{"formula": "TaNb2", "sg": "Fd-3m, #227", "xc": "PET-MAD-S 1.6 (machine-learned potential)", "incompressibility [GPa]": 164}